Simulation summary

| Formula | Symmetry | Case | Functional | Density of states N(E) averaged over approximately EF ± 0.4 eV [states/eV per atom] |
|---|---|---|---|---|
| Bi₄Rh | C2/m | neutral N at an interstitial site, 30-atom supercell | HSE06 | 0.427 |